{"compound": "In5N3P2", "space_group": "R3m", "system": "(11-20) surface, 5.6 Å film", "method": "r2SCAN+D3(BJ)-ATM", "CBM depth below vacuum [eV]": 4.52}
{"compound": "potassium sodium copper telluride (KNaCu2Te2)", "space_group": "P-3m1, no. 164", "system": "(11-20) surface, 8.8 Å film", "method": "DFT-r2SCAN", "CBM depth below vacuum [eV]": 2.40}
{"compound": "rubidium copper tantalum selenide (Rb2CuTaSe4)", "space_group": "Fddd, no. 70", "system": "(010) surface, 13.8 Å film", "method": "HISS", "CBM depth below vacuum [eV]": 2.56}
{"compound": "HfPt3S8", "space_group": "C2/m", "system": "sheet, 2 layers", "method": "HSE06+D3", "CBM depth below vacuum [eV]": 4.91}
{"compound": "aluminum indium selenide (AlIn2Se3)", "space_group": "P1, no. 1", "system": "2D sheet, 1 layer", "method": "rev-vdW-DF2", "CBM depth below vacuum [eV]": 4.33}
{"compound": "Pb2SnSSe2(11-20)", "space_group": "P-3m1, no. 164", "system": "8.5 Å film", "method": "DFT (LDA)", "CBM depth below vacuum [eV]": 3.80}
{"compound": "barium titanium oxide (BaTiO3)", "space_group": "C2/m, no. 12", "system": "(001) surface, 12.1 Å film", "observed": "BaTiO3 (P4mm): electron affinity = 3.82 eV", "method": "DFT-r2SCAN", "CBM depth below vacuum [eV]": 2.50}
{"compound": "gamma′-GaSe", "space_group": "R-3m", "system": "sheet, 2 layers", "observed": "GaSe (phase not stated): electron affinity = 3.35 eV", "method": "HSE12s", "CBM depth below vacuum [eV]": 3.59}
{"compound": "Ca3Ga2Ge4", "space_group": "C2/m", "system": "(010) surface, 4.1 Å film", "method": "DFT-r2SCAN", "CBM depth below vacuum [eV]": 3.57}
{"compound": "NbSeI(001)", "space_group": "F-43m, no. 216", "system": "10.7 Å film", "method": "DFT-PBEsol", "CBM depth below vacuum [eV]": 4.45}
{"compound": "MoO2Cl2", "space_group": "Cc, no. 9", "system": "2D sheet, 1 layer", "method": "TASK", "CBM depth below vacuum [eV]": 5.81}
{"compound": "CaInO2Cl", "space_group": "C2/m", "system": "(100) surface, 10.8 Å film", "method": "HISS", "CBM depth below vacuum [eV]": 3.73}
{"compound": "K2MgGeSe4", "system": "(100) film, about 12 Å thick (on the ordered crystal's own axes), with Te for the outermost Se", "method": "DFT-r2SCAN", "CBM depth below vacuum [eV]": 3.98}
{"compound": "HgSbTeI(010)", "space_group": "Cm, no. 8", "system": "8.5 Å film", "method": "DFT-r2SCAN", "CBM depth below vacuum [eV]": 4.21}
{"compound": "sodium lead iridium hydride (NaPbIrH6)", "space_group": "F-43m, no. 216", "system": "(110) surface, 10.4 Å film", "method": "DFT-PBEsol", "CBM depth below vacuum [eV]": 2.77}
{"compound": "ordered SnTe0.25S1.75", "space_group": "P3m1, no. 156", "system": "2D sheet, 2 layers", "method": "rVV10", "remark": "doubtful", "CBM depth below vacuum [eV]": 5.93}
{"compound": "tungsten titanium oxide (WTi2O6)", "space_group": "P-31m, no. 162", "system": "(10-10) surface, 4.3 Å film", "method": "DFT-HSE06", "remark": "doubtful", "CBM depth below vacuum [eV]": 3.06}
{"compound": "NaGeBiTe3(11-20)", "space_group": "P3m1, no. 156", "system": "6.5 Å film", "method": "DFT-HSE06", "CBM depth below vacuum [eV]": 3.91}
{"compound": "CdGaSbSe(11-20)", "space_group": "R3m, no. 160", "system": "10.8 Å film", "method": "HISS+SOC", "CBM depth below vacuum [eV]": 3.66}
{"compound": "gold cobalt fluoride (AuCoF6)", "space_group": "P-1, no. 2", "system": "2D sheet, 2 layers", "method": "HSE12", "CBM depth below vacuum [eV]": 6.94}
{"compound": "Al2BAs3(010)", "space_group": "Imm2, no. 44", "system": "5.7 Å film", "method": "DFT (LDA)", "CBM depth below vacuum [eV]": 4.58}
{"compound": "LiAuC2", "space_group": "P-6m2", "system": "(11-20) surface, 13.1 Å film", "method": "DFT (LDA)", "CBM depth below vacuum [eV]": 4.95}
{"compound": "HgGaSbTe(11-20)", "space_group": "R3m, no. 160", "system": "11.1 Å film", "method": "MS0", "CBM depth below vacuum [eV]": 4.18}
{"compound": "PdSnS4", "space_group": "P2/m", "system": "sheet, 1 layer", "method": "r2SCAN+D3(BJ)", "CBM depth below vacuum [eV]": 5.53}
{"compound": "Pb3SSe2", "space_group": "C2/c", "system": "(010) surface, 12.8 Å film", "method": "DFT-PBEsol", "CBM depth below vacuum [eV]": 3.76}
{"compound": "Sr-Ag-Bi compound SrAgBi", "space_group": "F-43m, no. 216", "system": "(110) surface, 10.0 Å film", "method": "HISS+SOC", "CBM depth below vacuum [eV]": 3.20}
{"compound": "InAl4As3Sb2(010)", "space_group": "Cm, no. 8", "system": "8.4 Å film", "method": "rVV10", "CBM depth below vacuum [eV]": 4.16}
{"compound": "MnSe2O5(001)", "space_group": "C2/c, no. 15", "system": "12.7 Å film", "method": "DFT-HSE06", "CBM depth below vacuum [eV]": 2.55}
{"compound": "Al2Ge2O7(001)", "space_group": "C2/c, no. 15", "system": "4.6 Å film", "method": "HSE06@PBE", "CBM depth below vacuum [eV]": 2.75}
{"compound": "lithium calcium bromide (Li2CaBr4)", "space_group": "C2/m, no. 12", "system": "(110) surface, 4.0 Å film", "method": "PBEsol+D3(BJ)", "CBM depth below vacuum [eV]": 2.35}
{"compound": "lead manganese bromide (PbMnBr4)", "space_group": "P2/m, no. 10", "system": "2D sheet, 1 layer", "method": "HISS", "CBM depth below vacuum [eV]": 3.41}
{"compound": "HgZnSe2", "space_group": "Cm", "system": "(010) surface, 4.1 Å film", "method": "r2SCAN+rVV10", "CBM depth below vacuum [eV]": 3.87}